{"compound": "barium titanium oxide (Ba3TiO5)", "space_group": "Amm2", "system": "(010) facet", "method": "r2SCAN meta-GGA", "surface energy σ [J m-2]": 0.67}
{"compound": "lutetium molybdenum oxide (Lu2Mo4O15)", "space_group": "P21/c", "method": "HSE06 hybrid DFT", "net spin moment [μB/atom]": 0.00}
{"compound": "Ba6Bi3O2", "space_group": "I4/mmm", "method": "r2SCAN meta-GGA", "smallest principal value of ħω_p [eV]": 0.27, "principal plasma energy ratio ħω_p,mid/ħω_p,max": 1, "integrated solar absorptance A_sol of an optically flat surface [%]": 74, "T_vis (daylight, 10 nm thick film) [%]": 64, "plasmonic figure of merit −ε′/ε″ at 633 nm": 0.00, "reflectance (633 nm) [%]": 24}
{"compound": "BS", "space_group": "C2/m", "system": "temperature: 300", "method": "Boltzmann equation in r2SCAN+rVV10", "r2SCAN+vdW average phonon linewidth-to-frequency ratio at room temperature [%]": 0.3, "fraction of the phonon thermal conductivity carried by interband tunneling at room temperature (r2SCAN BTE) [%]": 0.14}
{"compound": "ordered Hg0.5Cd0.5AsP", "space_group": "C222", "method": "r2SCAN+rVV10", "density [g cm⁻³]": 6.26, "E_hull (compound itself excluded from the hull) [meV per atom]": 36, "E_coh [eV/atom]": 2.60}
{"compound": "magnesium indium selenide (MgIn4Se7)", "space_group": "C2", "system": "(101) facet", "method": "r2SCAN meta-GGA", "surface energy σ [J m-2]": 0.44}
{"compound": "ordered Hf0.75Ti0.25O2", "space_group": "P-1", "method": "r2SCAN meta-GGA", "modulus of elasticity in shear [GPa]": 88, "elastic modulus [GPa]": 228}
{"compound": "Ba3Sn2O5S2", "space_group": "I4/mmm", "method": "r2SCAN+rVV10", "remark": "or more", "highest hole effective mass in any crystal direction [m_e]": 50}
{"compound": "lead lutetium oxide (Pb6Lu2O9)", "space_group": "Cccm", "method": "r2SCAN with independent particles and HSE06's gap", "constringence": 11.9, "polarization-dependent absorption edge shift [eV]": 0.58, "independent-particle electronic dielectric constant": 5.29, "photovoltaic efficiency limit for an absorber thickness of 500 nm [%]": 5.2, "absorption coefficient at 589 nm [per μm]": 0.00}
{"compound": "NaCu2SiS2F3", "space_group": "P-4", "system": "element: Si", "method": "an NMR calculation (GIPAW in r2SCAN-L, calibrated on measured shifts)", "mean ²⁹Si isotropic chemical shift δ_iso [ppm]": -67}
{"compound": "behierite (TaBO4)", "system": "temperature: 300, mass of: Ta, mass: 92.9", "method": "Boltzmann equation in the hybrid HSE06, with Ta's mass set to 92.9", "coherence fraction κC/κL at room temperature (HSE06 phonon BTE, one element's mass changed) [%]": 0.98, "four-phonon scattering fraction for heat-carrying phonons at room temperature (BTE, HSE06, one element's mass changed) [%]": 1.9, "phonon mean free path at 50% cumulative lattice thermal conductivity at room temperature (BTE, HSE06, one element's mass changed) [nm]": 141.5, "κL along a at room temperature (HSE06 BTE, one element's mass changed) [W/m-K]": 45.24, "κL along b at room temperature (BTE, HSE06, one element's mass modified) [W/m-K]": 45.24, "c-axis lattice thermal conductivity κl at room temperature from Boltzmann transport with the HSE06 hybrid functional and a modified mass for one element [W/m-K]": 59.42}
{"compound": "LiCoO2", "space_group": "Pnma", "method": "r2SCAN meta-GGA", "net spin moment [μB/atom]": 0.00}
{"compound": "NaSc(TeO3)2", "space_group": "R3", "method": "HSE06+D3", "theoretical direct band gap [eV]": 5.03, "density [g cm⁻³]": 4.55, "E_hull (compound itself excluded from the hull) [meV per atom]": 65}
{"compound": "rubidium copper titanium telluride (Rb2Cu2TiTe4)", "space_group": "P42/mcm", "method": "TASK", "theoretical direct–fundamental bandgap difference (TASK) [eV]": 0.09}
{"compound": "vanadium molybdenum silicide (V2MoSi)", "space_group": "P42/mmc", "system": "(112) facet", "method": "r2SCAN meta-GGA", "work function φ [eV]": 3.95}
{"compound": "intermetallic MnBe3", "space_group": "P63/mmc", "method": "r2SCAN meta-GGA", "density [g cm⁻³]": 3.79, "E_hull (compound itself excluded from the hull) [meV per atom]": 82, "E_coh [eV/atom]": 3.76, "N(EF) [per eV per atom]": 0.29}
{"compound": "CsGaSnTe4", "space_group": "P4/n", "method": "r2SCAN+rVV10", "V/N [Å^3/atom]": 40.6}
{"compound": "scandium titanium niobium nitride (Sc3TiNb4N)", "space_group": "P4/mmm", "method": "r2SCAN meta-GGA", "density [g cm⁻³]": 5.93, "E_hull (compound itself excluded from the hull) [meV per atom]": 109, "E_coh [eV/atom]": 5.63, "N(EF) [per eV per atom]": 1.11}
{"compound": "Li6Ni3In5GaO15", "space_group": "C2/c", "method": "a learned potential, Reuss's bound at 300 K, on a structure that the potential relaxed and DFT didn't", "Reuss bulk modulus at room temperature from a machine-learning interatomic potential [GPa]": 127.1}
{"compound": "Rb2MgGeTe4", "space_group": "C2/c", "system": "(001) surface", "method": "r2SCAN+rVV10", "VBM depth below vacuum [eV]": 4.54}
{"compound": "La2YAlTe6", "space_group": "Cmc21", "system": "temperature: 900, bands: hse06, carriers: holes, doping: 19", "method": "strained cells' levels (r2SCAN, without spin-orbit coupling)", "valence-band deformation potential [eV]": 2.2}
{"compound": "calcium tantalum nitride (Ca3Ta2N4)", "space_group": "P-3m1", "method": "r2SCAN meta-GGA", "ΔEf [eV/atom]": -1.21}
{"compound": "ordered Ta0.5Nb2.5Sn", "space_group": "P-4m2", "method": "r2SCAN meta-GGA", "r2SCAN electron-phonon resistivity at room temperature in the lowest-resistivity direction [uOhm cm]": 147.30, "resistivity anisotropy ρ_max/ρ_min (r2SCAN)": 1.04, "phonon-limited resistivity at 77 K from the Ziman formula (r2SCAN) [uOhm cm]": 26.82, "phonon-limited (1/ρ)(dρ/dT) at room temperature from r2SCAN [% per K]": 0.353, "Drude relaxation time at room temperature (r2SCAN) [fs]": 2.7, "ħω_p (r²SCAN) [eV]": 3.48}
{"compound": "thallium strontium fluoride (Tl2SrF4)", "space_group": "I4/mmm", "method": "r2SCAN, without spin-orbit coupling, averaged at 300 K", "average effective mass of holes [m_e]": 1.75}